Computed values

At the LAK on r2SCAN geometries level, an In atom (neighbours O at 2.07, 2.10, 2.20, 2.26 and 2.31 Å; nearest metal Zn at 3.18 Å; 5.22 Å from the defect) at an O vacancy (charge +1; the missing O was bonded to 1 Ga and 3 Zn; nearest metals Ga at 1.8 Å, Zn at 1.9 Å, Zn at 2.4 Å, Zn at 2.4 Å and Zn at 3.3 Å) in amorphous multicomponent oxide with In, Ga and Zn cations in a mole ratio of 2:1:3 (remark: not checked against measurements; a learned potential made the glass; it may ionize in a larger cell; the isotropic part lacks core polarization; this form is never the stable one in HSE06) shows a ¹¹⁵In hyperfine tensor average (Axx + Ayy + Azz)/3 of 57.6 MHz, a ¹¹⁵In A-tensor principal value (smallest by absolute value) of 56.3 MHz, a ¹¹⁵In A-tensor principal value (middle by absolute value) of 56.4 MHz and an A_max(¹¹⁵In) (hyperfine principal value of largest magnitude) of 60.0 MHz. At the rev-vdW-DF2 on r2SCAN+rVV10 geometries level, one Ar atom in non-crystalline Ta2O5 (at one cell's bottleneck, in a ring of 5 Ta and 5 O atoms, centred 1.35 Å from the nearest atom of the undisturbed glass, closest contact Ar to O 2.48 Å) (remark: not checked against measurements; a learned potential made the glass; bonds of the glass change) shows a bottleneck energy of the easiest permeation path through the glass, relative to the permeant in vacuum of 3.52 eV and a diffusion energy barrier ΔE_diff (top of the easiest pathway through the glass, with the lowest-energy site as zero) of 3.79 eV. At the r2SCAN level, fcc-Ir(111)/C/fcc-Ir(111) with an interfacial C areal density of 3.5 nm⁻² (listed from the bottom up, close-packed rows parallel, the two leads aligned) (remark: an idealized interface) shows a Q_Bader/A of the C of -1.2 e/nm². At the ωB97M-V//PBE0-D3(BJ) level, the gas-phase reaction InH2I → InH + HI (remark: not checked against measurements) shows a heat of reaction at 298 K (ΔH, negative if exothermic) of 152.0 kJ/mol, a ΔrG (298 K, 1 bar) of 117 kJ/mol, a ΔrG (500 K, 1 bar) of 93 kJ/mol and a ΔrG (700 K, 1 bar) of 69 kJ/mol. At the LAK on r2SCAN geometries level, an O atom (bonded to 2 In and 2 Zn; 2.98 Å from the defect) at interstitial H (charge +1; as a hydroxyl; nearest metals Zn at 2.3 Å, Ga at 2.5 Å, Zn at 2.5 Å, In at 2.6 Å and Zn at 2.9 Å) in amorphous multicomponent oxide with In, Ga and Zn cations in a mole ratio of 1:1:4 (remark: such values missed their lab check; a learned potential made the glass; includes a lasting rearrangement of the glass; the sign means little, as η is near 1) shows a ¹⁷O quadrupole coupling C_Q (eQV_zz/h) of -3.05 MHz. According to PBEsol ΔSCF on r2SCAN geometries, a F–C defect pair (F_i–C_Ge) in α-Ge (at the measured lattice, charge +1, atom: Ge with 1 F at 1.88 Å, 1 C at 2.03 Å and 2 Ge at 2.49 Å, 1.9 Å from the defect) (remark: such values missed their lab check; one k-point can split like atoms by about 0.3 eV; less sure, as charge may have moved towards the hole) has a ΔBE(Ge 2p) vs. defect-free bulk of 1.11 eV. At the r2SCAN-D4/SMD//B3LYP-D4 with 12 explicit outer waters level, the aqueous half-reaction [RuO2F2(OH)]⁻ + H2O + 2 H⁺ + 2 e⁻ ⇌ [RuF2(OH)3(H2O)]⁻ (remark: the method's mean absolute error on like measurements is 0.30 V) shows a standard electrode potential relative to the standard hydrogen electrode (SHE) of 0.90 V. At the CCSD(T)//ωB97X-D3(BJ) level, the PCl(SH) + Cl channel of gas-phase PCl2(SH) dissociation (remark: not checked against measurements) shows a BDE at 0 K of 3.20 eV. At the r2SCAN+rVV10 level, a free-standing (001) film of 6 cation layers cut from polar orthorhombic (Pca21) ZrO2 (polar axis c, bare, faces named by its polarization as cut) (remark: not checked against measurements; the film left that phase as it relaxed, and what it became depends on the search) shows a mean bond length in cation plane 1 from the P+ surface of 2.050 Å, a mean bond length in cation plane 2 from the P+ surface of 2.104 Å, a mean bond length in cation plane 3 from the P+ surface of 2.119 Å, a mean bond length in cation plane 4 from the P+ surface of 2.125 Å, a mean bond length in cation plane 5 from the P+ surface of 2.110 Å and a mean bond length in cation plane 6 from the P+ surface of 2.051 Å. At the r2SCAN level, a Zn atom (bonded to 4 O; to 5 O without the defect; 2.35 Å from the defect) at an O vacancy (charge 0; the missing O was bonded to 1 In, 1 Ga and 2 Zn; nearest metals Ga at 1.7 Å, Zn at 1.7 Å, In at 1.8 Å, Zn at 2.3 Å and In at 3.4 Å) in amorphous In-Ga-Zn oxide (In:Ga:Zn = 1:1:2) (remark: not checked against measurements; a learned potential made the glass; with the core hole its sign may differ) shows an initial-state ΔBE(Zn 1s) vs. the Zn mean in the defect-free film of 0.33 eV and a change in the atom's initial-state Zn 1s binding energy on introducing the defect of 0.50 eV. At the HSE06 on r2SCAN+rVV10 geometries level, antipolar orthorhombic (Pbca) HfO2 doped with 18.8 cat.% In, charge-compensated by oxygen vacancies on 4.69% of the O sites (stress-free, one quasi-random Hf26In6O61 cell) (remark: not checked against measurements) shows a HOMO offset relative to the polar orthorhombic Pca2_1 phase, with levels aligned at the anions of -0.06 eV and a conduction-band-minimum shift from the polar Pca21 phase's value, anion-aligned of -0.03 eV. At the LDA level, a 180°-twisted (antiparallel) HfS2 bilayer whose stacking slides from AbC AcB to AbC BaC (sites lettered from the bottom, anions in capitals) (remark: the same calculation in r2SCAN+rVV10 missed its lab check) shows a width of a shear domain wall in the Frenkel–Kontorova model of 4.97 nm. At the CCSD(T)//PBE0-D3(BJ) level, the gas-phase reaction Zn(NiPr2)2 → Zn(NHiPr)(NiPr2) + propene (remark: not checked against measurements) shows a heat of reaction at 298 K (ΔH, negative if exothermic) of 79.2 kJ/mol. According to ωB97X-D3(BJ), gaseous Ru(CO)3(tBu-dad)⁺ (doublet, cation of: tricarbonyl(1,4-di-tert-butyl-1,4-diazabutadiene)ruthenium) has a widest angle at ruthenium between Ru–C and Ru–N bonds of 168 degrees and a N–Ru–N interatomic angle of 78 degrees. According to RPBE on r2SCAN+rVV10 geometries, a wurtzite Ga0.67Sc0.33N(0001) film sandwiched between Nb-terminated NbN(111) electrodes under short-circuit conditions (8 cation planes thick, ordered alloy with zigzag chains of the rarer cation, rock-salt NbN strained to fit the film, abrupt single-domain model) (remark: the same calculation in r2SCAN+rVV10 missed its lab check; the electrode is strained by up to 6.2%; includes any change in the interface's bonding) has a Φn(P away from electrode) − Φn(P toward electrode) of 0.17 eV. According to spin-polarized r2SCAN+rVV10 on geometries relaxed without spin, a zero-bias junction of FE Hf0.5Zr0.5O2(001) (Pca2_1) with Ti-terminated TiN(111) on both sides (8 cation planes thick, ordered alloy, rock-salt TiN strained to fit the film, abrupt single-domain model, polarization counted from cubic fluorite, with 1 O added for each outermost cation at its top interface, polarized toward the top interface) (remark: not checked against measurements; the reference film became distorted at an interface; includes any change in the interface's reconstruction) has an uncorrected reaction energy for adding oxygen to the stoichiometric interface from O2 at 0 K of -5.38 eV per O added. At the r2SCAN level, LaTe3 (No. 63) (r2SCAN structure, axes a < c < b) (remark: without dispersion, so weakly bound layers or chains may lie too far apart) shows an average Fermi velocity of 14.8 ×10⁵ m/s. At the ωB97M(2)//PBE0-D3(BJ) level, the gas-phase reaction Ta(NEt)(OiPr)3 → Ta(NEt)H(OiPr)2 + Me2CO (remark: not checked against measurements) shows a heat of reaction at 298 K (ΔH, negative if exothermic) of 198.8 kJ/mol. According to transition-state theory with Eckart tunneling on r2SCAN-D4//ωB97X-D3(BJ), the gas-phase protolysis Ir(MeCp)(chd) + HCOOH → Ir(HCOO)(chd) + MeCpH (MeCpH: 1-methylcyclopentadiene, chd: 1,3-cyclohexadiene) (remark: the same calculation in ωB97M-V missed its lab check on rates) has a log₁₀ of the second-order rate constant (cm³ molecule⁻¹ s⁻¹) in the infinite-pressure limit at 100 °C of -29.0, a log₁₀ of the second-order rate constant (cm³ molecule⁻¹ s⁻¹) in the infinite-pressure limit at 200 °C of -26.0, a log₁₀ of the second-order rate constant (cm³ molecule⁻¹ s⁻¹) in the infinite-pressure limit at 300 °C of -24.1 and a log₁₀ of the second-order rate constant (cm³ molecule⁻¹ s⁻¹) in the infinite-pressure limit at 400 °C of -22.7. At the r2SCAN+rVV10//rev-vdW-DF2 level, gaseous Al2(C6H12NO)2(Me)4 in the saturated vapor over solid Al2(C6H12NO)2(Me)4 (C6H12NO has SMILES CC([O-])=NC(C)(C)C) (molecular crystal, space group C2) (remark: the same calculation in rev-vdW-DF2 missed its lab check on differences between like compounds; melting and decomposition are ignored) shows a mol. frac. at temp. where VP is 1 Torr of 0.0091. At the ωB97X-D3(BJ) level, the product complex of the gas-phase abstraction Co(tmeda)Cl2 + SiH3 → Co(tmeda)Cl + SiH3Cl (triplet; tmeda: tetramethylethylenediamine) (remark: spin-contaminated) shows a d(Co–Cl) for the bond broken by the reaction of 4.03 Å, a MBO(Co–Cl) for the bond broken during the reaction of 0.03, a Si-Cl bond distance (bond that forms during the reaction) of 2.10 Å and a silicon-chlorine bond order from Mayer analysis for the bond that the reaction forms of 1.03. According to rev-vdW-DF2, Ni(CH2CHCH2)* ⟶ Ni(CH2CCH2)* + H* at the Ni-terminated (100) facet of δ-phase Ni2Si (lattice constants b < a < c) (remark: this method puts whole depositions too far uphill) has a reaction energy with each species adsorbed separately of 0.65 eV. According to HSE06//r2SCAN+rVV10, the removal of one surface atom as H2O(g) on initially pristine α-MoO3(010) with HF adsorbed at 3.1 nm⁻² (1.29 nm² cell) (remark: not checked against measurements; an upper bound; the slab may be too thin) has an E_removal (easiest site found, any ligands from the surface) of 1.06 eV. At the detailed balance with unit sticking on rev-vdW-DF2 level, SiI3CH3 adsorbed on Si-terminated NbSi2(10-12) (remark: this method missed its lab check on binding energies; an adsorbed state has a lower form, perhaps behind a barrier) shows a desorption rate constant at 200 °C, log10(k/s⁻¹) of 9.7, a desorption rate constant at 300 °C, log10(k/s⁻¹) of 11.0 and a desorption rate constant at 400 °C, log10(k/s⁻¹) of 11.8. According to HSE06, an O vacancy with added 2 H near the interface of amorphous SiO2 on amorphous InGaZnO4 (0.7 Å into the amorphous InGaZnO4 from interface 2) (remark: one site in one model; not checked against measurements) has an energy required to remove 2 H as free atoms, with the charge staying at 0 of 5.36 eV. At the ωB97M-V//ωB97X-D3(BJ) level, the reaction of BCl3 with N2H4 to form BCl2NHNH2 and HCl in the gas phase (remark: this method missed its lab check on activation energies) shows an enthalpic barrier at 298 K from infinitely separated reactants along the singlet reaction path of 1.6 kJ/mol. At the LDA level, rutile TiO2 with 1 Mg for Ti and 2 Ta for Ti in 8 formula units (lowest arrangement found, stress-free, space group Imm2, the ideal rutile cell's axes a ≤ b) (remark: not checked against measurements; functionals disagree on how polar it is; the cell is polar, so this may be a frozen ferroelectric's response; undoped rutile TiO2 comes out much too soft; includes local shifts around the defects) shows an ionic dipole moment per unit volume from formal charges of 3.0 μC/cm2. At the LAK ΔSCF on r2SCAN geometries level, the O atom (of those within 4 Å) whose 1s level changes most at an O vacancy (charge +2) in amorphous InGaZnO4 of low density (5.24 g/cm³) (remark: not checked against measurements; a learned potential made the glass; without the cell's charged background, about 0.2 eV higher per unit of positive charge; some sites aren't minima in HSE06; most sites include a lasting rearrangement of the glass) shows an O 1s core-level binding energy shift relative to the O average in the defect-free film, averaged over the 3 sites bonded to 2 In and 2 Zn of 0.02 eV and a mean O 1s binding energy of the 5 sites bound to 1 In, 1 Ga and 1 Zn minus that of all O atoms in the defect-free film of 0.64 eV. At the r2SCAN-D4//ωB97X-D3(BJ) level, the gas-phase reaction Hf(CH3)2Cp2 + HOSiH2OSiH2OH → Hf(OSiH2OSiH2OH)(CH3)2Cp + CpH (second reactant: a molecular model of a pair of neighbouring silanols; surface modeled: silica) (remark: not checked against measurements; a proton relay through the neighboring OH wasn't searched, and can be far lower; another of the model's groups binds in the highest saddle, which may lie too low; part of the path wasn't followed, so the barrier may be higher) shows an enthalpic barrier at 298 K from infinitely separated reactants along the singlet reaction path of 23.2 kJ/mol. At the r2SCAN level, interstitial N in alpha-quartz SiO2 (P3221) (net spin 0 μB at charge -1 and 1 μB at charge -2, in a metastable form at charge -1) (remark: one charge is never the lowest (negative U)) shows a mass-weighted atomic displacement between the relaxed -1 and -2 charge states of 5.89 amu^½ Å and a maximum ionic displacement between the -1 and -2 charge states of 0.70 Å. At the HSE06 ΔSCF on r2SCAN+rVV10 geometries level, an S atom (bonded to 2 H, and to Hf of the surface) of intact adsorbed H2S on am-HfO2 with a surface OH concentration of 6.7 per nm² (coverage 0.84 per nm²) (remark: its lab check passed, but had no case like this; one small patch, and a learned potential made the glass) shows a S 2p3/2 core ionization energy (relative to the vacuum level of the surface with no adsorbate, calibrated using one experimental peak) of 168.86 eV. According to HSE06 ΔSCF on r2SCAN+rVV10 geometries, a Cl atom (bonded to In, and to Al of the surface) of intact adsorbed InCl3 on amorphous Al2O3 with 7.2 OH per nm² (coverage 0.90 per nm²) (remark: not checked against measurements; one small patch, and a learned potential made the glass; the surface is metastable, as it has a lower form; a bond of the surface opens) has a Cl 2p3/2 XPS chemical shift referenced to the Cl atom bonded to In in the free InCl3 molecule of -2.33 eV.